Computed values

With binary-encounter-Bethe (BEB) theory on Hartree-Fock orbitals with an ωB97M-V threshold, we obtain for gaseous SnF3Br (name: bromotrifluorotin) (remark: not checked against measurements) a 15 eV total electron ionisation (EI) cross-section of 0.603 Å², a 20 eV total electron ionisation (EI) cross-section of 2.07 Å², a 30 eV total electron ionisation (EI) cross-section of 4.96 Å², a 50 eV total electron ionisation (EI) cross-section of 7.68 Å², a 70 eV total electron ionisation (EI) cross-section of 8.58 Å² and a 100 eV total electron ionisation (EI) cross-section of 8.75 Å².
With HSE06 hybrid DFT, we obtain for a Si dangling bond (backed by three Si, a model of the Pb1 centre) near the interface of SiO2 on Si(001) (model 3) (1.1 Å into the Si from interface 1) (remark: one site in one model; this method failed its lab check) a +1/0 CTL with respect to the VBM of Si of 0.12 eV, a (+1/0) charge transition level below the CBM of Si of 1.01 eV, an E(+1/0) − E_V, with E_V of amorphous SiO₂ of 3.55 eV, a trap level (+1/0) below E_C of a-SiO₂ of 3.93 eV, a 0/-1 CTL with respect to the VBM of Si of 1.08 eV and a (0/-1) charge transition level below the CBM of Si of 0.05 eV.
Calculations on one added water molecule (whole or as two hydroxyls) in amorphous Ga-Zn oxide (Ga:Zn = 5:1) (charge 0, as two hydroxyls, with O bonded to Ga at 1.93 Å, Ga at 2.11 Å, Ga at 2.11 Å, and O bonded to Ga at 1.93 Å, Ga at 1.97 Å) with r2SCAN meta-GGA (remark: a learned potential made the glass) yield a highest local vibrational mode frequency of the defect (harmonic, frozen host) of 3557 cm-1 and a mean Bader charge on those oxygen atoms of -1.31 e.
With transition-state theory on r2SCAN+rVV10, we obtain for the reaction AsH3(g) → AsH2* + H* (dissociative adsorption) at the two atoms of one dimer (bare Si and bare Si) on Si(001)-2×1, clean, simulated with four surface dimers per cell (1.18 nm² simulation cell) (remark: this method missed its lab check on barriers) a lg(r/s⁻¹) per free surface site, gas → TS, 1 Torr, 600 °C of 4.6, a lg(r/s⁻¹) per free surface site, gas → TS, 1 Torr, 800 °C of 4.3, a lg(r/s⁻¹) per free surface site, gas → TS, 1 Torr, 1000 °C of 4.1, a log10 of the rate coefficient in s⁻¹ for crossing the barrier out of the adsorbed state at 400 °C of 8.8, a log10 of the rate coefficient in s⁻¹ for crossing the barrier out of the adsorbed state at 600 °C of 9.7 and a log10 of the rate coefficient in s⁻¹ for crossing the barrier out of the adsorbed state at 800 °C of 10.2.
Calculations on the gas-phase reaction MoOCl4 + cyclo[OSiH2OSiH2] → MoO(OSiH2OSiH2Cl)Cl3 (second reactant: a molecular model of a siloxane ring of two Si; surface modeled: silica) with CCSD(T)//ωB97X-D3(BJ) (remark: not checked against measurements; its basis overbinds saddles with such heavy atoms, so the barrier is probably too low) yield a ΔH‡(298 K) relative to separated reactants on the singlet surface of -26.1 kJ/mol.
With rev-vdW-DF2, we obtain for one Cu adatom on TiN(111) fully covered with NH at the bulk-continuation N sites (remark: the same calculation in r2SCAN+rVV10 missed its lab check on barriers; an idealized termination) an E_a for hopping along the fast-diffusion direction of 0.634 eV.
With DFT-LDA, we obtain for Hf₀.₅Zr₀.₅O₂:(Ga,F) in the polar Pca2₁ phase, 6.25% cation-site Ga and 3.12% anion-site F (no applied stress, one quasirandom Hf₁₅Zr₁₅Ga₂O₆₂F₂ supercell, single-domain homogeneous reversal, Pbcm-mediated, O crossing from one side of the cation planes to the other) (remark: the same calculation in r2SCAN+rVV10 missed its lab check; real films switch at far lower fields) a homogeneous-switching coercive field from the path's steepest slope, forward of 14.0 MV/cm and a backward intrinsic coercive field (maximum-slope estimate from the switching path) of 14.6 MV/cm.
Calculations on a Pca2_1 Hf₀.₅Zr₀.₅O₂ (100) slab in vacuum (6 cation layers) (polar axis c, Hf and Zr in alternate planes, 1×2 cell, bare, doped with 2 Gd for Hf and 1 O vacancy per 51 Å² cell, dopants in the middle layers) with r2SCAN+rVV10 (remark: not checked against measurements; the doped film is only metastable; the k-mesh can miss a band edge; 4f levels left out) yield an ionisation energy (face with the higher vacuum level before doping) of 7.41 eV, an ionisation energy (face with the lower vacuum level before doping) of 7.65 eV, an electron affinity (face with the higher vacuum level before doping) of 3.39 eV, an electron affinity (face with the lower vacuum level before doping) of 3.63 eV and a computed energy gap (counting any surface states) of 4.0 eV.
With ωB97M-V//ωB97X-D3(BJ), we obtain for dissociative electron attachment to gas-phase IrS producing Ir⁻ and S (remark: not checked against measurements) a thermodynamic energy threshold E_thr at 0 K of 2.66 eV.
With ωB97M-V/C-PCM//B3LYP-D4, we obtain for the transformation of Si(OH)₂(OSiH₃)(CH₂CH₃) + H₃PO₄ into Si(OH)₂(CH₂CH₃)(OP(O)(OH)₂) + SiH₃(OH) with H2O as the solvent (un-ionized molecules at 1 M in pure water, without explicit solvation) (remark: checked against only a few measurements) a change in Gibbs energy on reaction at 25 °C of 5.2 kJ/mol.
Calculations on V_O defect in the interface region of a-SiO₂ on a-InGaZnO₄ (at a depth of 1.2 Å in amorphous InGaZnO₄ from interface 2, 3-fold coordinated by In) with HSE06 hybrid DFT (remark: one site in one model; the glass itself may hold the carrier; includes a wider rearrangement of the stack; not converged with the cell's size; a lower structure may be missing; this method missed its lab check; includes rebonding) yield a ΔQ (+2/0) of 25.3 amu^½ Å.
Calculations on the gas-phase dissociation SiI(NMe2) → Si(NMe2) + I with PBE0-D3(BJ)//ωB97X-D3(BJ) (remark: not checked against measurements) yield a bond cleavage energy at 0 K of 3.04 eV.
With scalar-relativistic r2SCAN, we obtain for an isolated neutral H–Xe atom pair (lowest state found, φ defined by V(r) = (Z_1Z_2e²/4πε_0r)φ(r)) (remark: not checked against measurements) a screening function φ(1.2 Å) of 0.0111, a screening function φ(1.3 Å) of 0.00837, a screening function φ(1.4 Å) of 0.00637, a screening function φ(1.5 Å) of 0.00488, a screening function φ(1.6 Å) of 0.00375 and a screening function φ(1.8 Å) of 0.00219.
Calculations on the reaction 2 N(surface) + 3/2 O2(g) → 3 O(surface) + N2(g) on initially clean β-Si₃N₄(101̄0) surface with 2 N replaced by 3 O at each of 2.3 sites per nm² (in-plane supercell area: 1.32 nm2) with rev-vdW-DF2//r2SCAN+rVV10 (remark: not checked against measurements; a rebuilt layer, which a real surface needn't reach) yield a mean energy of reaction for building up this coverage from zero of -12.37 eV.
Calculations on the Br⁻ + RhCl⁺ ion-pair channel of gas-phase RhClBr under electron impact with ωB97M-V//ωB97X-D3(BJ) (remark: not checked against measurements) yield a thermodynamic energy threshold E_thr at 0 K of 8.24 eV.
With r2SCAN meta-GGA, we obtain for interstitial carbon at the asymmetric 35.4° Σ27 grain boundary (1 4̄ 1)/(1̄1 4̄ 5) in face-centred cubic copper (site 2 of 65, sorted from most to least stable with an ML potential, 1.23 solute atoms nm⁻²) (remark: not checked against measurements) a segregation energy vs. lowest-energy bulk site in Cu (E_seg < 0: bound) of -0.96 eV.
Calculations on the reaction Al(CH3CH(CH2)CH3)3Cl* + Ti(N(CH3)2)2Cl* → Ti(CH3CH(CH2)CH3)(N(CH3)2)2Cl* + Al(CH3CH(CH2)CH3)2Cl* on Al-terminated Al3Ti(110) with harmonic transition-state theory on RPBE//rev-vdW-DF2 (remark: only an estimate, as no saddle converged) yield a base-10 logarithm of the per-site forward rate constant in s⁻¹ at 200 °C and unit coverages of -10.1, a base-10 logarithm of the per-site forward rate constant in s⁻¹ at 300 °C and unit coverages of -6.5, a base-10 logarithm of the per-site forward rate constant in s⁻¹ at 400 °C and unit coverages of -3.9 and a log10(k_rev/s⁻¹) at 300 °C, per site at unit coverages of 2.4.
With r2SCAN on r2SCAN+rVV10 geometries, we obtain for an O atom (in CO; bonded to C) of reacted Mo(CO)6 (split into C5MoO5 (on Ir and O) and CO (on Ir)) on Ir(111) with a quarter monolayer of O adsorbed at fcc hollows in a (2×2) pattern (at a coverage of 0.98/nm²) (remark: other products may be lower) a ground-state QTAIM charge of O of -1.09 e, a final-state Bader charge of O, including the core-hole charge of -0.72 e and an adsorbate Bader electron gain in the core-hole state (overstates charge transfer) of 0.93.
With r2SCAN meta-GGA, we obtain for wurtzite ZnO doped with 25% Sr on the cation sites (relaxed lattice parameters and positions (zero stress), one Zn₃₆Sr₁₂O₄₈ SQS, no configurational averaging) (remark: the same calculation in HSE06 missed its lab check) a computed energy gap (counting any defect levels) of 1.8 eV.
With transition-state theory on r2SCAN-D4//PBE0-D3(BJ), we obtain for the gas-phase reaction La(OtBu)3 + NH3 → La(NH2)(OtBu)2 + tBuOH (remark: not checked against measurements; the saddle lies below the separated products; the reactants first form a complex; the barrier from the reactants' complex may be much higher) a log10(k′/s⁻¹), with k′ the pseudo-first-order rate constant at 100 Pa co-reactant and 200 °C of -0.7, a log10(k′/s⁻¹), with k′ the pseudo-first-order rate constant at 100 Pa co-reactant and 300 °C of 1.2 and a log10(k′/s⁻¹), with k′ the pseudo-first-order rate constant at 100 Pa co-reactant and 400 °C of 2.5.
Calculations on an O atom (neighbours Ga at 1.86 Å (which has 4 O), Zn at 1.95 Å (4 O), In at 2.10 Å (5 O)) in non-crystalline InGaZnO₄ (undefected host, quenched structure no. 1, broadening width 1 eV, energies corrected to reproduce the experimental peak in ZnO) with LAK with a full core hole on r2SCAN geometries (remark: not checked against measurements; a learned potential made the glass) yield a X-ray absorption cross-section σ at O K-edge peak 1 of 3 of 0.84 Mb, an O K-edge XANES peak height (absolute cross section, 2nd of 3 peaks) of 0.68 Mb and an absolute height of the 3rd of 3 oxygen K-edge absorption peaks of 0.66 Mb.
Calculations on the reaction Hf(NEtMe)4 → C12H31HfN4* + H* (by C-H scission; Hf(NEtMe)4 = tetrakis(ethylmethylamido)hafnium) at a full inhibitor layer of acetylacetone (enol) (bound by Hacac → C5H7O2* + ½ H2; 2.5 per nm²), less one molecule per cell, on clean (0001) surface of ruthenium (1.57 nm² periodic slab model) with rev-vdW-DF2//r2SCAN+rVV10 (remark: not checked against measurements; a product has no bond to the surface, and might desorb) yield a ΔE_rxn (separated reactants → adsorbed products) of -0.62 eV.
With ωB97X-D3(BJ), we obtain for the MoF₆ + SiH₂I₂ → MoF₅I + SiH₂FI ligand-exchange transition state in the gas phase (singlet-state reaction) a r(Mo–F) for the bond being broken of 2.22 Å, a Mo-F Mayer bond order (breaking bond) of 0.32, a r(Si–I) for the bond being broken of 2.68 Å, a Si-I Mayer bond order (breaking bond) of 0.63, a distance between the Mo and I atoms of the bond being made of 2.79 Å and a Mo–I Mayer bond order (forming bond) of 0.94.
With HSE06 + Boltzmann transport with a constant relaxation time, we obtain for YRh3 (space group P63/mmc) (r2SCAN structure) (remark: the same calculation in r2SCAN missed its lab check on Hall coefficients for a constant mean free path) an ordinary Hall coefficient for B ∥ a and ω_cτ ≪ 1 at 295 K (R_H < 0 for electrons) of -1.77 ×10⁻¹⁰ m³/C, a low-field ordinary Hall coefficient R_H at 295 K for B ∥ c of 1.84 ×10⁻¹⁰ m³/C and a directional mean of the ordinary Hall coefficient for ω_cτ ≪ 1 at 295 K (R_H < 0 for electrons) of -0.569 ×10⁻¹⁰ m³/C.
With PBEsol + Landauer transport, we obtain for the Σ3 (441)/(225)[1-10] asymmetric tilt grain boundary in CsCl-type NiAl (remark: the same calculation in r2SCAN missed its lab check on pure metals' clean boundaries; a lower structure may exist) an AR of 0.700 fΩ m², a mean electron reflection probability for incidence from the (441) grain of 42.4 %, a mean electron reflection probability for incidence from the (225) grain of 41.8 % and a Landauer conductance per unit cross-sectional area of 0.6018 ×10¹⁵ S/m².
Calculations on Mg/Ti co-doped rocksalt GaN with 4.17% Mg and 4.17% Ti on the cation sites (relaxed lattice parameters and positions (zero stress), one Ga₄₄Mg₂Ti₂N₄₈ SQS, no configurational averaging) with HSE06 on r2SCAN+rVV10 geometries (remark: the same calculation in r2SCAN+rVV10 missed its lab check) yield an energy difference from the wurtzite phase, E − E_wurtzite of 838.0 meV per formula unit.
With LAK on r2SCAN geometries, we obtain for a Zn atom (bonded to 4 O; 3.88 Å from the defect) at an O vacancy (charge 0; the missing O was bonded to 1 In and 3 Zn; nearest metals Zn at 1.6 Å, Zn at 1.7 Å, In at 2.2 Å, Zn at 2.6 Å and Zn at 3.1 Å) in amorphous In-Zn oxide (In:Zn = 1:5) (remark: such values missed their lab check; a learned potential made the glass; the sign means little, as η is near 1) a ⁶⁷Zn NMR quadrupolar coupling parameter C_Q of 15.6 MHz.
Calculations on the gas-phase reaction MoF4Cl → MoF4 + Cl with PBE0-D3(BJ) yield an enthalpy of bond dissociation at 298 K of 262.3 kJ/mol and a ΔS_rxn at 298 K and 1 bar of 140 J/(mol K).
Calculations on hydroxylated monoclinic HfO2(-111), with 2.3 terminal OH and 2.3 bridging OH per nm², after adsorbing 4.6 HF per nm² (1.31 nm² cell) with r2SCAN+rVV10 (remark: a rebuilt layer, which a real surface needn't reach) yield a back-bond scission count per cell of 3.
With r2SCAN+rVV10//rev-vdW-DF2, we obtain for AlH₂Cl(ads) on Mo(110) (remark: the same calculation in rev-vdW-DF2 missed its lab check; some starts fell apart, so it may be short-lived) a surface binding energy of the adsorbate, E_b (negative if bound) of -3.45 eV and a formation energy referenced to solid Al and gas-phase HCl and H₂ of -3.55 eV.
Calculations on the gas-phase abstraction Mo(N(CH3)2)4 + H → Mo(CH3NCH2)(N(CH3)2)3 + H2 with ωB97X-D3(BJ) yield a Mo Hirshfeld charge (first product) of 0.73 e, a second-product H–H separation for the newly formed bond of 0.76 Å and a Mayer bond order of the new H-H bond in the second product of 1.00.
Calculations on the gas-phase reaction V(NEtMe)4 + H2O → V(NEtMe)3(OH) + HNEtMe with ωB97M-V//PBE0-D3(BJ) (remark: not checked against measurements; the barrier from the reactants' complex may be much higher) yield an enthalpy of activation, ΔH‡, at T = 298 K for a single step, with separated reactants as the zero of enthalpy of 11.6 kJ/mol, a ΔG^‡ at 298 K, 1 bar for one step, referenced to isolated reactants of 68 kJ/mol, a ΔG^‡ at 500 K, 1 bar for one step, referenced to isolated reactants of 104 kJ/mol and a ΔG^‡ at 700 K, 1 bar for one step, referenced to isolated reactants of 139 kJ/mol.